First-principles data

## (110) NaCl-type MgSe surface, thickness t = 9.7 Å
LAK results
ionization energy: 5.10 eV

## orthorhombic ordered CaHf0.5Zr0.5S3 in No. 26
LDA results
computed Eg: 0.39 eV